Simulation summary

[r2SCAN with HSE06 band edges] barium yttrium oxide (Pnma, #62), substitutional La on the Ba site (La_Ba), growth conditions giving the lowest defect formation energy (remark: further charges may be stable): defect formation energy with E_F halfway between the VBM and CBM = -1.22 eV
[r2SCAN+SOC] ZnTaO3 (P-1): S_undoped(900 K) = -344 uV/K
[r2SCAN meta-GGA] Ba2YBiO6 (R-3), at 300 K: median MFP of heat-carrying phonons = 1.8 nm, median phonon lifetime (heat-carrying modes) = 1.0 ps
[r2SCAN+U] TaNbV₂O₆ (R3, #146): 298 K rms displacement ⟨u_c²⟩^(1/2) of oxygen atoms = 0.076 Å, 298 K rms displacement ⟨u_⊥c²⟩^(1/2) of oxygen atoms = 0.075 Å